DFT results

With r2SCAN+rVV10, we obtain for the (111) surface of L21 Ru2FeSi a surface energy of 3.4 J/m2.